According to HISS, a Si vacancy near the interface of SiO2 on Si0.75Ge0.25(110) strained to Si (4.7 Å into the Si0.75Ge0.25 from interface 1, at a site bonded to 1 Ge + 3 Si) (remark: one site in one model; the same calculation in HSE06 missed its lab check) has a (0/-1) charge transition level above the VBM of Si0.75Ge0.25 of 0.85 eV.